First-principles data

## loss of a C atom from CCHCHC* to the Mo(321) surface, leaving CHCHC* + C*
harmonic transition-state theory on rev-vdW-DF2 results
remark: this method missed its lab check on barriers
log10(kf/s⁻¹) at 200 °C: 4.5
log10(kf/s⁻¹) at 300 °C: 6.0
log10(kf/s⁻¹) at 400 °C: 7.0
log10 of the reverse rate coefficient in s⁻¹ per surface site at 300 °C, for unit coverages of the reacting species: 5.5

## reaction Ru(cyclo[CCHCHCHCHCH])(tmm)* → Ru(tmm)* + cyclo[CCHCHCHCHCH]* on Ru(0001), tmm: trimethylenemethane
harmonic transition-state theory on rev-vdW-DF2 results
remark: this method missed its lab check on barriers
log10(kf/s⁻¹) at 200 °C: 4.1
log10(kf/s⁻¹) at 300 °C: 5.7
log10(kf/s⁻¹) at 400 °C: 6.8
log10 of the reverse rate coefficient in s⁻¹ per surface site at 300 °C, for unit coverages of the reacting species: 10.8